| crystal | case | theory | remark | segregation energy from a substitutional site in bulk Ir (negative if bound) (most stable site) [eV] |
|---|---|---|---|---|
| Al-doped Ir Σ5 (210)[001] symmetric tilt grain boundary (fcc) | solute coverage of one atom per 0.83 nm² | r2SCAN | this method missed its lab check | -0.41 |